Simulation summary

BaInAs (P6$_{3}$/mmc, No. 194) was studied in SCAN (remark: doubtful: it includes the strain energy of another functional's geometry), where its formation energy equals -0.73 eV/atom.